Computed values

- RhCu8 (No. 139): r²SCAN+SOC average DOS within approximately ±0.4 eV of the Fermi level 0.447 states/eV per atom
- CdIn2O4 (No. 141), Ru-for-In substitution (RuIn), 1 in 8: DFT-PBEsol (remark: doubtful: the moment doesn't fit the electron count, so bands are partly filled on this k-mesh) total spin moment ms of the cell 1.111 μB, largest on-site spin moment 0.799 μB